Calculated properties

1. atomic Cl adsorbed on Si-terminated NiSi2(111) precovered with 3.5 N(CH3)2 per nm², 1.15 nm² cell: rev-vdW-DF2 closest Cl(ads)–Si(surf) contact 2.15 Å